Simulation summary

PBEsol gives In2Ir2Ca (space group Fmmm) a near-Fermi-level density of states (DOS, window half-width ≈ 0.4 eV) of 0.489 states/eV per atom.